First-principles data

formula; symmetry; case; theory; result
tetragonal Ta2W2Cu; I4/mmm; -; PET-OMat-S (machine-learned potential); formation energy per atom 0.06 eV atom⁻¹
orthorhombic ScGe2 (scandium digermanide); Cmcm; +1% biaxial strain in the (001) plane; DFT-PBEsol; "electronic density of states near the Fermi level (within about 0.2 eV) 0.400 states/eV per atom; strain energy per atom 1.903 meV per atom; mean biaxial stress (tension positive) 1.586 GPa"
TiTaHfAl5; P4/mmm; -; DFT-HSE06; cell volume per atom 16.6 A^3/atom
tetragonal Sc3ZrCu2; P4/mmm; +2.4% biaxial strain in the (001) plane; AM05; "electronic density of states near the Fermi level (within about 0.2 eV) 0.916 states/eV per atom; mean biaxial stress (tension positive) 3.103 GPa"